Computed values

formula & space group & system & method & result & experiment \\
\hline
(PCl$_4$)(TeCl$_5$) & P4/n & - & HSE06 & computed least direct gap 2.32 eV & - \\
LiNiSb & F$\bar{4}$3m & - & r2SCAN & share of sunlight that a flat surface absorbs 29 %; plasmonic quality −ε1/ε2 at 633 nm 1.22; reflectance at 633 nm 69 %; transmittance of daylight through a film 10 nm thick 53 %; contrast of the reflectance between polarisations at 633 nm 0 points; mean ε2 of the transitions between bands from 800 to 2500 nm 14.3 & - \\
β-Ge$_3$N$_4$ & - & - & r2SCAN & energy of formation -0.2 eV/atom & Ge3N4 (phase not stated): formation enthalpy = -65.27 kJ/mol (298 K) \\
Li$_2$Ag$_2$Al & R$\bar{3}$m & - & r2SCAN & ratio of the second-greatest to the greatest of the three principal plasma energies 1 & - \\
Ca3N & P-3m1 & - & r2SCAN & phonon-limited resistivity at 300 K along the best direction in r2SCAN 5.77 μΩ cm; ratio of the highest to the lowest resistivity by direction in r2SCAN 53.76; phonon-limited resistivity at 77 K by Ziman's formula in r2SCAN 1.17 μΩ cm; rise of the phonon-limited resistivity with temperature at 300 K in r2SCAN 0.38 % per K; Drude lifetime of the electrons at 300 K in r2SCAN 80.9 fs; plasma energy in r2SCAN 2.66 eV & - \\
ZrSnF6 & R-3 & - & a symmetry test for piezoelectricity & largest harvesting figure e31,f²/ε 0.0 GPa; hydrostatic piezoelectric coefficient 0.0 pC/N; largest piezoelectric shear coefficient 0.0 pC/N; largest coupling of a shear thickness vibration 0.0 % & - \\
Cs2AgGeCl5 & Ima2 & - & r2SCAN & energy of formation -1.5 eV/atom & - \\
ordered Ta$_{0.5}$Nb$_{0.5}$C & R$\bar{3}$m & - & r2SCAN & volume 11 Å³/atom & - \\
GaGeSiAs & R3m & - & r2SCAN & energy of formation -0.2 eV/atom & - \\
LaTiTaO$_6$ & P321 & - & r2SCAN & energy of formation -3.4 eV/atom & - \\
SrRuPdAs2 & I-4m2 & - & PBEsol & energy of formation -0.7 eV/atom & - \\
GaAlSb2 & I-42d & - & HSE06 & computed band gap 1.4 eV & - \\
InNi$_{2}$Tb & Fm-3m, no. 225 & - & r2SCAN & volume 17 Å³/atom & - \\
BaYNi$_4$P$_4$ & P4/mmm & - & r2SCAN & share of sunlight that a flat surface absorbs 46 %; plasmonic quality −ε1/ε2 at 800 nm 0.74; reflectance at 800 nm 61 %; transmittance of daylight through a film 10 nm thick 40 %; contrast of the reflectance between polarisations at 800 nm 11 points & - \\
ThPtAu & Cmcm & - & r2SCAN & energy of formation -0.9 eV/atom & - \\
ZrSn$_2$S$_6$ & C2/m & - & r2SCAN+rVV10 & energy of formation -0.9 eV/atom & - \\
RaSrSb & I4/mmm & - & r2SCAN+rVV10 & net moment 0.0 μB/atom & - \\
Na$_5$MgSnSb & Pmmn & - & r2SCAN+rVV10 & energy of formation -0.4 eV/atom & - \\
LiSiS & P-3m1 & - & r2SCAN+rVV10 & net moment 0.0 μB/atom & - \\
Nb$_{2}$BiSmO$_{8}$ & C2, no. 5 & - & r2SCAN & electronic permittivity 5.26; lowest optical vibration 83 cm⁻¹; highest vibration at Γ, with the longitudinal shift 818 cm⁻¹; width of negative permittivity between 770 and 1250 cm⁻¹ 0 cm⁻¹ & - \\
LiCu$_2$NbS$_4$ & P$\bar{4}$2m & - & r2SCAN+rVV10 & volume 20 Å³/atom & - \\
CaCu$_3$Zn$_2$ & P6/mmm & - & r2SCAN & computed band gap 0.0 eV & - \\
ZrGeO4 & I41/a & - & r2SCAN & electronic permittivity 4.53; lowest optical vibration at Γ 169 cm⁻¹; highest vibration at Γ, with the longitudinal shift 832 cm⁻¹; mean frequency of the polar vibrations 260 cm⁻¹ & - \\
Nd2Ti2O7 & Fd-3m & - & r2SCAN & electronic permittivity 5.54; lowest optical vibration at Γ -67 cm⁻¹; highest vibration at Γ, with the longitudinal shift 739 cm⁻¹ & - \\
MgAl2S4 & R-3m & - & r2SCAN & net moment 0.0 μB/atom & - \\
H$_2$B$_2$P$_2$O$_7$ & C2/c & - & HSE06 & computed least direct gap 8.39 eV & - \\
RbTe$_4$ & P2$_1$/c & - & r2SCAN+rVV10 & energy of formation -0.4 eV/atom & - \\
Sc2Sn7 & Pmmn & - & r2SCAN & volume 25 Å³/atom & - \\
CdSb2Br2 & R-3m & no spin & rev-vdW-DF2 & volume 32 Å³/atom & - \\
HB$_4$O$_5$F$_3$ & P1 & - & HSE06 & computed least direct gap 9.66 eV & - \\
Lu5Ir2 & C2/c & - & r2SCAN & density 12.38 g/cm³; energy above competing phases -13 meV/atom; cohesive energy 5.88 eV/atom; states at Fermi level 0.74 per eV per atom & - \\
CsAuSe & Cmcm & - & r2SCAN & static permittivity 8 & - \\